Computed values

r²SCAN + transition-state theory with r²SCAN vibrations predicts that Al2 Ti1 in Cmmm (Ti-rich by 0.2 at.%, lattice parameter a smaller than b) (remark: this method missed its lab check on diffusion in compounds; uses lower magnetic states in which it wasn't relaxed; a lower path may exist) has an activation energy for net-transport (not tracer) diffusion of Ti along the b axis at 300 °C of 3.27 eV, a log₁₀ of the b-axis Ti diffusivity for net mass transport (not the tracer diffusivity) in cm²/s at 100 °C of -47.6, a log₁₀ of the b-axis Ti diffusivity for net mass transport (not the tracer diffusivity) in cm²/s at 300 °C of -32.2, a log₁₀ of the b-axis Ti diffusivity for net mass transport (not the tracer diffusivity) in cm²/s at 400 °C of -27.9, a pre-exponential D_0 for net mass transport of Ti along [010], non-tracer of 0.0003 cm²/s and an activation volume of the non-tracer, net-transport diffusivity of Ti in the [010] direction of 0.86 atomic volumes. RPBE + transition-state theory with r²SCAN vibrations predicts that titanium trialuminide (Al3Ti) in I4/mmm (stoichiometric composition, Strukturbericht D0_22) (remark: the same calculation in r2SCAN missed its lab check on diffusion in compounds; a lower path may exist) has an activation energy for net-transport (non-tracer) diffusion of Ti along the c axis at 300 °C of 4.77 eV, a log₁₀ of the c-axis Ti diffusivity for net mass transport (not the tracer diffusivity) in cm²/s at 100 °C of -62.9, a log₁₀ of the c-axis Ti diffusivity for net mass transport (not the tracer diffusivity) in cm²/s at 300 °C of -40.5 and a log₁₀ of the c-axis Ti diffusivity for net mass transport (not the tracer diffusivity) in cm²/s at 400 °C of -34.3. r²SCAN + transition-state theory with r²SCAN vibrations gives titanium monosilicide (TiSi) in Pnma (0.2 at.% Ti-rich) (remark: this method missed its lab check on diffusion in compounds; leaves out a mechanism that could be faster; a lower path may exist; uses lower magnetic states in which it wasn't relaxed) an activation energy for net-transport (non-tracer) diffusion of Ti along the c axis at 300 °C of 3.09 eV, a log₁₀ of the c-axis Ti diffusivity for net mass transport (not the tracer diffusivity) in cm²/s at 100 °C of -45.8, a log₁₀ of the c-axis Ti diffusivity for net mass transport (not the tracer diffusivity) in cm²/s at 300 °C of -31.1, a log₁₀ of the c-axis Ti diffusivity for net mass transport (not the tracer diffusivity) in cm²/s at 400 °C of -27.1, a c-axis diffusion prefactor D_0 for net mass transport of Ti (non-tracer) of 0.0001 cm²/s and a ΔV* for Ti diffusion ∥ c (net transport, not tracer) of 0.70 atomic volumes.